First-principles data

hybrid DFT (HSE06) gives LiLaY2TiO7 [No. 4] a calculated Eg of 4.87 eV.